Calculated properties

DFT (r2SCAN) predicts that Ir on Ta's site in amorphous TaN (mean over sites) (remark: not checked against measurements; a learned potential made the glass) has a substitution energy (against bulk Ir and bulk Ta) of 2.74 eV. ωB97M-V//ωB97X-D3(BJ) gives the gas-phase ion-pair formation e⁻ + ZrCpH → ZrCp⁺ + H⁻ + e⁻ (remark: not checked against measurements) a thermochemical threshold energy at 0 K of 7.83 eV. DFT (PBEsol) gives Cu(111) under 1.5% of biaxial tension a work function of 4.89 eV. LAK on r2SCAN geometries gives an O atom (bonded to 2 In, 1 Ga and 1 Zn; 3.96 Å from the defect) at an O vacancy holding two H (charge 0; as two H on metals; the missing O was bonded to 3 In; nearest metals In at 1.9 Å, In at 2.2 Å, In at 2.3 Å, Zn at 2.9 Å and Zn at 3.2 Å) in amorphous phase of In-Ga-Zn-O with 4:2:3 cation stoichiometry (remark: such values missed their lab check; a learned potential made the glass) a quadrupole coupling C_Q of ¹⁷O of 2.28 MHz. PBE0-D3(BJ)//ωB97X-D3(BJ) gives gaseous MoCp(CO)2(NO) (name: dicarbonyl(cyclopentadienyl)(nitrosyl)molybdenum) (remark: not checked against measurements) a vertical electron affinity of 0.28 eV, an adiabatic electron affinity of 0.92 eV and an anion vertical detachment energy of 1.66 eV. HSE06 ΔSCF on r2SCAN geometries predicts that a Ga atom (with a share of the trapped electrons; neighbours O at 1.86, 1.94, 1.94 and 2.12 Å; nearest metal Ga at 2.54 Å; 1.7 Å from the defect) at an O vacancy (charge 0; the missing O was bonded to 3 Ga; nearest metals Ga at 1.5 Å, Ga at 1.7 Å, Ga at 2.0 Å, Ga at 2.8 Å and Ga at 3.1 Å) in a-Ga2O3 (remark: not checked against measurements; a learned potential made the glass) has a core-level Ga 2p binding-energy shift (relative to its element's mean in the defect-free film) of -0.15 eV. ωB97M-V/SMD//B3LYP-D4 with 12 explicit outer waters predicts that [CuF2(H2O)4] + F⁻ = [CuF3(H2O)3]⁻ + H2O in water (remark: this method missed its lab check; the method's mean absolute error on like measurements is 1.8 log units; a structure keeps a stray imaginary mode) has a log10 of the binding constant at 25 °C of -1.0 and a standard Gibbs energy of reaction at 25 °C of 5.7 kJ/mol. PBEsol (partly with r2SCAN force constants) + T-matrix predicts that gold on the aluminum site in corundum (Al2O3) (charge state -2, Au relaxed off-center) (remark: not checked against measurements; the defect's scattering is probably a little low; a weak resonance can come from the cell's size) has a resonant phonon-scattering frequency of 2.3 THz. ωB97X-D3(BJ) predicts that the addition channel of the gas-phase CrO2Cl2 + NH3 reaction leading to CrO(NH2)(OH)Cl2 has a Hirshfeld charge on the Cr in the first reactant of 0.70 e, a H-N distance (reacting bond in the second reactant) of 1.01 Å and a H-N Mayer bond order (reacting bond in the second reactant) of 1.00. optB88-vdW//r2SCAN+rVV10 predicts that the reaction O-H* + WF6 → O-WF5* + HF at a full inhibitor layer of (dimethylamino)trimethylsilane (bound by SiMe3(NMe2) + H* → SiC3H9* + C2H7N; 2.8 per nm²), less one molecule per cell, on amorphous SiO2 with 4.1 OH per nm² (1.45 nm² cell) (remark: not checked against measurements; one patch of a glass that a learned potential made; the slab has a lower form) has a transition-state energy (relative to the separated reactants) of 0.64 eV, an activation barrier (from the adsorbed state) of 1.14 eV, a shift of the transition-state energy by the inhibitor (inhibited less uninhibited surface, each at its best site) of 0.53 eV, a reaction energy (from the separated reactants to the adsorbed products) of 0.12 eV and a reaction energy (from the separated reactants to the separated products) of 0.09 eV. B3LYP-D4/C-PCM gives the rupture of the Si–N linkage upon OH⁻ attack on Si(NH2)3–NHSi(NH2)3 (a molecular model of silicon nitride) in aqueous media (explicit solvation by 3 further H2O, 1 mol dm⁻³ etchant, by an associative mechanism) (remark: this method missed its lab check; ωB97M-V's Si-N barriers are far below those from measured etch rates) a Gibbs energy rise at 25 °C (between the two points that set ωB97M-V's barrier) of 79.6 kJ/mol. ωB97M-V//ωB97X-D3(BJ) predicts that gaseous ScCp (name: (cyclopentadienyl)scandium) (remark: the singlet is spin-contaminated, so the true gap is probably about twice this) has an electronic energy of the singlet relative to the triplet of 0.12 eV. rev-vdW-DF2 gives an ordered monolayer of the thiol C12H26S (R-SH → RS* + H*, R = dodecyl, H* on a surface anion) on bare rutile SnO2(110) (packing density 3.11 molecules/nm², 2 per supercell) (remark: this kind of calculation missed its lab check; sensitive to the slab's thickness) a monolayer thickness (from the uncoated surface's top atom to the molecules', not counting H) of 9.7 Å. r2SCAN+rVV10 gives Gd-doped polar orthorhombic ZrO2 (Pca2₁) with Gd on 6.25% of cation sites and charge-compensating vacancies on 1.56% of O sites ((111) film, 0% epitaxial strain, one Zr30Gd2O63 SQS supercell) (remark: not checked against measurements) a lattice constant a of 5.274 Å, a lattice constant b of 5.086 Å and a lattice constant c of 5.137 Å. scalar-relativistic r2SCAN predicts that an isolated neutral Be–Mn atom pair (lowest state found, referenced to the free atoms) (remark: not checked against measurements) has an interaction energy (0.35 Å apart) of 616.7 eV, an interaction energy (0.4 Å apart) of 438.0 eV, an interaction energy (0.45 Å apart) of 321.9 eV, an interaction energy (0.5 Å apart) of 242.2 eV, an interaction energy (0.6 Å apart) of 140.6 eV and an interaction energy (0.7 Å apart) of 81.49 eV. r2SCAN on r2SCAN+rVV10 geometries gives an O atom (in O3Ru; bonded to Ru, and to 2 Si of the surface; one of 2 alike) of reacted RuO4 (split into O2Ru (on Si) and 2 × O (on Si)) on Si(100)-(2×1) slab with one OH at the same end of every dimer in a row and one H at the opposite end (θ = 0.85 nm⁻²) (remark: other products may be lower) a Bader charge of O (ground state) of -1.60 e, a Bader charge of O (with the core hole, counting its charge) of -0.98 e and an adsorbate's gain of Bader electrons with the core hole (which overstates the charge transfer) of 0.39.